Ti(N(CH3)2)2Cl adsorbed on Si/Ti-terminated C54-TiSi2(131) (axes a < b < c) by RPBE//rev-vdW-DF2 (remark: the same calculation in rev-vdW-DF2 missed its lab check) → formation energy relative to Ti(s), CH₄(g), NH₃(g), HCl(g) and H₂(g) 0.50 eV
low quartz (SiO₂), substitutional Ag on the Si site (Ag_Si), +1 charge state, S = 1, near-C1 symmetry by PBEsol on HSE06 geometries (remark: a lower, rearranged state exists; may be spin-contaminated) → N↑ − N↓ summed over all Ag atoms 0.13 electrons, N↑ − N↓ summed over all O atoms 1.89 electrons, N↑ − N↓ summed over all Si atoms -0.01 electrons
a shorted capacitor of tetragonal (P4mm) KNbO3 (001) between VN(001) electrodes, 16 cation planes thick, ending in NbO2 below and KO above, rock-salt VN strained to fit the film, started as one domain, polarized away from the top interface, planes counted from the interface that the polarization points away from by r²SCAN+rVV10 (remark: not checked against measurements) → DOS at the Fermi level in cation layer 1 0.015 per eV per cation, DOS at the Fermi level in cation layer 2 0.35 per eV per cation, DOS at the Fermi level in cation layer 3 0.0043 per eV per cation, DOS at the Fermi level in cation layer 4 0.43 per eV per cation, DOS at the Fermi level in cation layer 5 0.0047 per eV per cation, DOS at the Fermi level in cation layer 6 0.27 per eV per cation
rhombohedral BaTiO₃ [R3m, #160], substitutional Ca on the Ti site (Ca_Ti) by r²SCAN with HSE06 band edges (remark: a further charge may be stable) → highest stable defect charge state 0.00 e, lowest stable charge state -2 e
WC [P6̄m2, #187], substitutional Cd on the C site (Cd_C) by r2SCAN meta-GGA → Bader charge on Cd -0.25 e, μ(Cd) 0 μ_B, trace of the relaxation volume tensor 16.8 Å^3, nearest Cd–W separation 2.41 Å, nearest Cd–C separation 2.85 Å
SiMe3Cl adsorbed on AlN(10-10), with one OH on each top Al and one H on each top N, coverage 1.08 per nm², intact by rev-vdW-DF2//r²SCAN+rVV10 (remark: not checked against measurements; the surface is metastable, as it has a lower form) → adsorption energy, defined as E(adsorbate/surface) − E(surface) − E(free adsorbate) -0.39 eV
Rh(acac)3(ads) → Rh(acac)2(ads) + acac(ads) on NH-precovered Rh(211) (5.6 NH/nm²), 1.78 nm² cell, acac: acetylacetonate by r²SCAN+rVV10//rev-vdW-DF2 (remark: the same calculation in rev-vdW-DF2 missed its lab check on clean surfaces' barriers; DFT didn't follow the whole path; the slab's lower magnetic state isn't used; it binds differently on the clean surface; the clean surface's value is doubtful) → transition-state destabilization relative to the clean surface, both energies referenced to the gas (positive = less stable) 2.10 eV
SiH(CH₃)₃* dissociation into SiH(CH₃)₂* and CH₃* on Si-precovered Mo(110) (10.7 Si/nm²), surface cell area 1.12 nm² by optB88-vdW//rev-vdW-DF2 (remark: the same calculation in rev-vdW-DF2 missed its lab check on clean surfaces' barriers) → E_TS − E_IS, with the adsorbed reactant as initial state 1.39 eV, apparent activation barrier, referenced to the gas-phase reactant 0.82 eV